Simulation summary

compound, space group, method, refractive index at long wavelengths, electronic permittivity, refractive index at 589 nm, birefringence at long wavelengths, birefringence at 589 nm, onset of direct absorption at 1 per μm [eV]
LaO3, "Cmcm, no. 63", r²SCAN shifted to the HSE06 gap, 2.40, 5.78, 3.25, 0.449, 2.344, 1.95